BaHfFe2Si2 in No. 99 by DFT (PBE) → density of states N(E) averaged over approximately EF ± 0.2 eV 0.778 states/eV per atom, G_Hill 39.18 GPa, E_VRH 96.93 GPa, C11 167.7 GPa, C12 42.88 GPa, C13 28.96 GPa